PBEsol predicts that Li2ZnSnS2Se2 (space group C2) has a bulk modulus B of 41 GPa.